First-principles data

At the DFT (r2SCAN) level, an O atom (bonded to 4 In; 3.57 Å from the defect) at interstitial H (charge -1; as a hydroxyl; nearest metals In at 2.6 Å, In at 2.7 Å, In at 2.8 Å, In at 2.9 Å and In at 3.0 Å) in amorphous In2O3 (remark: not checked against measurements; a learned potential made the glass; metals trap two of the electrons, and in HSE06 such forms are almost never as stable as charge +1; includes a lasting rearrangement of the glass; without the cell's charged background, about 0.2 eV higher per unit of positive charge; with the core hole its sign may differ) shows an initial-state O 1s binding-energy shift (relative to its element's mean in the defect-free film) of 0.08 eV and an initial-state O 1s binding-energy shift (relative to the same atom without the defect) of -0.21 eV.
At the DFT (r2SCAN) level, an O atom (bonded to 1 In, 1 Ga and 2 Zn; 3.90 Å from the defect) at an O vacancy holding two H (charge 0; as two H on metals; the missing O was bonded to 2 Ga and 1 Zn; nearest metals Zn at 1.9 Å, Ga at 1.9 Å, Ga at 2.1 Å, Ga at 3.0 Å and Ga at 3.1 Å) in amorphous In-Ga-Zn oxide (In:Ga:Zn = 1:1:4) (remark: not checked against measurements; a learned potential made the glass; includes a lasting rearrangement of the glass; with the core hole its sign may differ) shows an initial-state O 1s binding-energy shift (relative to its element's mean in the defect-free film) of 0.10 eV and an initial-state O 1s binding-energy shift (relative to the same atom without the defect) of 0.00 eV.
At the DFT (r2SCAN) level, an O atom (bonded to 1 In and 2 Ga; 3.33 Å from the defect) at an O vacancy holding one H (charge -1; as H on metal; the missing O was bonded to 2 In and 1 Zn; nearest metals Zn at 1.7 Å, In at 1.7 Å, In at 2.3 Å, Zn at 3.2 Å and In at 3.3 Å) in a-InGaZnO4 at a low density of 5.53 g/cm³ (remark: not checked against measurements; a learned potential made the glass; metals trap two of the electrons, and in HSE06 such forms are almost never as stable as charge +1; without the cell's charged background, about 0.2 eV higher per unit of positive charge; with the core hole its sign may differ) shows an initial-state O 1s binding-energy shift (relative to its element's mean in the defect-free film) of 0.04 eV and an initial-state O 1s binding-energy shift (relative to the same atom without the defect) of -0.47 eV.
At the DFT (r2SCAN) level, an O atom (bonded to 2 In and 2 Ga; 2.93 Å from the defect) at interstitial H (charge -1; as H on metal; nearest metals Ga at 1.5 Å, Ga at 2.5 Å, In at 2.6 Å, In at 3.0 Å and In at 3.1 Å) in amorphous 2:2:1 indium-gallium-zinc oxide (remark: not checked against measurements; a learned potential made the glass; usually not the lowest form at this charge; includes a lasting rearrangement of the glass; without the cell's charged background, about 0.2 eV higher per unit of positive charge; with the core hole its sign may differ) shows an initial-state O 1s binding-energy shift (relative to its element's mean in the defect-free film) of 0.35 eV and an initial-state O 1s binding-energy shift (relative to the same atom without the defect) of 0.06 eV.
According to DFT (r2SCAN), an O atom (bonded to 1 Ga and 3 Zn; 3.74 Å from the defect) at an O vacancy holding one H (charge -1; as H on metal; the missing O was bonded to 1 In, 1 Ga and 1 Zn; nearest metals Zn at 1.9 Å, In at 2.2 Å, Ga at 2.4 Å, Ga at 3.0 Å and Ga at 3.4 Å) in amorphous 2:1:1 indium-gallium-zinc oxide (remark: not checked against measurements; a learned potential made the glass; metals trap two of the electrons, and in HSE06 such forms are almost never as stable as charge +1; includes a lasting rearrangement of the glass; without the cell's charged background, about 0.2 eV higher per unit of positive charge; with the core hole its sign may differ) has an initial-state O 1s binding-energy shift (relative to its element's mean in the defect-free film) of 0.10 eV and an initial-state O 1s binding-energy shift (relative to the same atom without the defect) of -0.39 eV.
At the DFT (r2SCAN) level, an O atom (bonded to 2 In and 2 Ga; 3.91 Å from the defect) at interstitial H (charge -1; as H on metal; nearest metals Ga at 1.5 Å, Ga at 2.5 Å, In at 2.5 Å, Ga at 3.0 Å and Ga at 3.2 Å) in In-Ga-O in the amorphous phase (In:Ga at. ratio 1:5) (remark: not checked against measurements; a learned potential made the glass; usually not the lowest form at this charge; includes a lasting rearrangement of the glass; without the cell's charged background, about 0.2 eV higher per unit of positive charge; with the core hole its sign may differ) shows an initial-state O 1s binding-energy shift (relative to its element's mean in the defect-free film) of 0.08 eV and an initial-state O 1s binding-energy shift (relative to the same atom without the defect) of -0.10 eV.
At the DFT (r2SCAN) level, an O atom (bonded to 1 In and 2 Ga; 2.75 Å from the defect) at an O vacancy holding two H (charge 0; as two H on metals; the missing O was bonded to 2 Ga and 1 Zn; nearest metals Ga at 1.7 Å, Zn at 2.0 Å, Ga at 2.0 Å, Ga at 3.1 Å and In at 3.4 Å) in amorphous In-Ga-Zn oxide (In:Ga:Zn = 1:3:2) (remark: not checked against measurements; a learned potential made the glass; with the core hole its sign may differ) shows an initial-state O 1s binding-energy shift (relative to its element's mean in the defect-free film) of -0.10 eV and an initial-state O 1s binding-energy shift (relative to the same atom without the defect) of -0.02 eV.
According to DFT (r2SCAN), an O atom (bonded to 3 In and 1 Ga; 2.54 Å from the defect) at an O vacancy holding one H (charge +1; as H on metal; the missing O was bonded to 1 In and 3 Ga; nearest metals Ga at 1.8 Å, In at 2.0 Å, Ga at 2.5 Å, Ga at 2.7 Å and Ga at 3.0 Å) in In-Ga-O in the amorphous phase (In:Ga at. ratio 1:1) (remark: not checked against measurements; a learned potential made the glass; without the cell's charged background, about 0.2 eV higher per unit of positive charge; with the core hole its sign may differ) has an initial-state O 1s binding-energy shift (relative to its element's mean in the defect-free film) of 0.50 eV and an initial-state O 1s binding-energy shift (relative to the same atom without the defect) of 0.26 eV.